With scalar-relativistic Hartree-Fock, we obtain for a free pair of neutral arsenic and indium atoms (lowest electronic state found, relative to the separated-atom limit) (remark: not checked against measurements) a pair interaction energy at an interatomic distance of 1.3 Å of 48.06 eV, a pair interaction energy at an interatomic distance of 1.4 Å of 31.96 eV, a pair interaction energy at an interatomic distance of 1.5 Å of 21.47 eV, a pair interaction energy at an interatomic distance of 1.6 Å of 14.49 eV, a pair interaction energy at an interatomic distance of 1.8 Å of 6.630 eV and a pair interaction energy at an interatomic distance of 2 Å of 2.492 eV. With scalar-relativistic r2SCAN, we obtain for the Kr–Kr pair (neutral atoms, isolated) (lowest electronic state found, relative to the separated-atom limit) (remark: this method missed its lab check on noble gases' repulsion below 80 eV) a pair interaction energy at an interatomic distance of 1.3 Å of 64.82 eV, a pair interaction energy at an interatomic distance of 1.4 Å of 47.75 eV, a pair interaction energy at an interatomic distance of 1.5 Å of 35.72 eV, a pair interaction energy at an interatomic distance of 1.6 Å of 27.20 eV, a pair interaction energy at an interatomic distance of 1.8 Å of 15.31 eV and a pair interaction energy at an interatomic distance of 2 Å of 8.530 eV.